When a (112̄0) slab of KCrO₂ [P6₃/mmc] (film thickness 7.6 Å) is calculated with r²SCAN (remark: not the ground state), the surface energy per unit area is 1.21 J/m^2.
We ran r²SCAN on the (001) surface of LaIrAl2 [Cmcm] (11.0 Å film) and found that its surface energy per unit area is 1.38 J/m^2.
We ran GGA-PBEsol on a (110) slab of Au₅CuBi₄ [I4] (film thickness 12.1 Å) and found that its surface energy per unit area is 0.54 J/m^2.
When a (112̄0) slab of CdAlSbSe [R3m] (film thickness 15.2 Å) is calculated with PET-OMAD-S (machine-learned potential), the surface energy per unit area is 0.44 J/m^2.